DFT results

* FeCoSn2 (space group P21): PBEsol mean distance from the Sn site to its 13 nearest neighbours 2.859 Å